Simulation summary

UAu₂Al (Pnma)
functional: r2SCAN meta-GGA
field gradient Vzz (Au): -15.4 ×10²¹ V/m²
field gradient's asymmetry (Au): 0.40
quadrupole coupling size (Au): 204 MHz
highest NQR line (Au): 105 MHz
field gradient's asymmetry (Al): 0.37